Simulation summary

| crystal | symmetry | functional | remark | energy of mixing from Fe2CoNi and Fe2CoPd in the Pmma structure [meV/atom] |
|---|---|---|---|---|
| Fe$_{8}$Co$_{4}$NiPd$_{3}$ | No. 25 | optB88-vdW | doubtful: it includes the strain energy of another functional's geometry | 49.42 |